DFT results

| Formula | Case | Functional | Remark | Result |
|---|---|---|---|---|
| reaction of SiF3–NHCH3 (model compound for SiCN) with HF and the H3O⁺ ion that cleaves the Si–N linkage in water | 3 further explicit waters, etchant at 1 mol/L, its parts already together, associative path | ωB97M-V/C-PCM//B3LYP-D4 | this method missed its lab check; no saddle was found, so a constrained structure stands in for it; in ωB97M-V/SMD it lies below a neighboring minimum, so is no barrier from that side | Gibbs energy of the first transition state relative to the separated reactants (Si-O forms, 25 °C) 25.8 kJ/mol |
| wet-etch step in which F⁻(aq) cleaves the B-O bond of BF2-OSi(OH)3 (model cluster for borosilicate glass) | 3 further explicit waters, etchant at 1 mol/L, associative path | LC-ωPBE-D3(BJ)/SMD//B3LYP-D4 | this method missed its lab check; no saddle was found, so a constrained structure stands in for it | Gibbs energy of the first transition state relative to the separated reactants (B-O forms and H transfer, 25 °C) 14.2 kJ/mol |
| the aqueous cleavage of the Si-N bond of Si(NHSiH3)(OH)2-NHSiH3 (a cluster model of silicon nitride) by acid hydrolysis with H3O⁺ | 3 further explicit waters, etchant at 1 mol/L, associative path | ωB97M-V/C-PCM//B3LYP-D4 | this method missed its lab check | Gibbs energy of the first transition state relative to the separated reactants (Si-O forms, 25 °C) 37.1 kJ/mol; Gibbs energy of the third intermediate relative to the separated reactants (adduct, 25 °C) 47.9 kJ/mol; Gibbs energy of the fourth intermediate relative to the separated reactants (adduct, 25 °C) -13.3 kJ/mol |
| Si(SiH3)2F-H cluster (silicon model) with its Si-H bond oxidized by peracetic acid and HF in aqueous solution | 3 further explicit waters, etchant at 1 mol/L, its parts already together, multistep oxidation | PBE0-D3(BJ)/SMD//B3LYP-D4 | this method missed its lab check; in ωB97M-V/SMD it lies below a neighboring minimum, so is no barrier from that side | Gibbs energy of the first transition state relative to the separated reactants (Si-O forms and H transfer, 25 °C) 31.9 kJ/mol |